First-principles data

DFT-r2SCAN gives interstitial H near the interface of amorphous Hf0.5Zr0.5O2 on amorphous SiO2 (4.5 Å into the amorphous Hf0.5Zr0.5O2 from interface 1, bonded to 1 O at charge +2, bonded to 1 Hf + 1 Zr at charge -2) (remark: one site in one model; one charge is only metastable; the glass itself may hold the carrier; the H stays a proton, with its electrons on the stack's own atoms; the same calculation in HSE06 missed its lab check) a transition level above valence band of amorphous Hf0.5Zr0.5O2 (+1/0) of 4.49 eV.